Calculated properties

| Formula | Case | Functional | Remark | Result |
|---|---|---|---|---|
| amorphous phase of InGaZnO4 (3 K/ps quench) | O atom (bonded to 3 In and 1 Ga at 1.80 to 2.38 Å), quenched sample no. 3, free of defects | LAK on r2SCAN geometries | such values missed their lab check; a learned potential made the glass | ¹⁷O quadrupole coupling C_Q (eQV_zz/h) -3.07 MHz |
| amorphous In-Ga-Zn oxide (In:Ga:Zn = 1:3:6) | O atom (bonded to 1 In and 2 Ga; 3.00 Å from the defect) at an O vacancy holding one H (charge -1; as H on metal; the missing O was bonded to 1 Ga and 2 Zn; nearest metals Ga at 1.5 Å, Zn at 1.7 Å, Zn at 1.8 Å, Zn at 2.7 Å and Ga at 3.3 Å) | LAK on r2SCAN geometries | such values missed their lab check; a learned potential made the glass; metals trap two of the electrons, and in HSE06 such forms are almost never as stable as charge +1 | ¹⁷O quadrupole coupling C_Q (eQV_zz/h) 4.62 MHz |
| amorphous In-Ga-Zn oxide (In:Ga:Zn = 4:2:3) | O atom (bonded to 1 In, 1 Ga and 1 Zn at 1.84 to 2.10 Å), defect-free, quenched sample 1 | LAK on r2SCAN geometries | such values missed their lab check; a learned potential made the glass | ¹⁷O quadrupole coupling C_Q (eQV_zz/h) 5.20 MHz |
| amorphous InGaO_x (In/Ga = 1/1) | O atom (bonded to 2 In and 1 Ga at 1.89 to 2.19 Å), quenched sample no. 1, free of defects | LAK on r2SCAN geometries | such values missed their lab check; a learned potential made the glass | ¹⁷O quadrupole coupling C_Q (eQV_zz/h) 4.60 MHz |
| amorphous phase of In-Ga-Zn-O with 5:1:3 cation stoichiometry | O atom (bonded to 4 In at 2.11 to 2.27 Å), quenched sample no. 2, free of defects | r2SCAN | such values missed their lab check; a learned potential made the glass | ¹⁷O quadrupole coupling C_Q (eQV_zz/h) 0.85 MHz; quadrupolar asymmetry parameter η_Q 0.74 |